First-principles data

AuCuInSn3 (space group P3m1, No. 156), neutral Cu-site vacancy (next to 2 In and 6 Sn), 36-atom cell, μi = μi(pure element)
functional: HSE06
remark: doubtful: it includes the strain energy of another functional's geometry
formation energy: 0.24 eV

Ag14GaSn (space group Amm2, No. 38), neutral Ag-site vacancy (site 5 of 7), 32-atom cell, μi = μi(pure element)
functional: SG4
remark: doubtful: it includes the strain energy of another functional's geometry
formation energy: 1.29 eV